Compound & Space group & Theory & Isotropic aggregate VS [km/s] & Debye temperature derived from elastic moduli [K] \\
\hline
Mg2SeTe3Zn2 & Cm & PBEsol & 1.923 & 209.3 \\
Ta2Nb4Mo5W & I4/mmm & PET-OMAD-S (machine-learned potential) & 2.188 & 289.7 \\